{"compound": "ScHO2", "space_group": "#36", "method": "GW (G0W0 from PBE)", "calculated VBM–CBM gap [eV]": 6.8}
{"compound": "Hf3S4Se2", "system": "atomically thin sheet, +0.75% biaxial strain in its plane", "method": "WC", "remark": "doubtful", "ionisation energy [eV]": 6.0}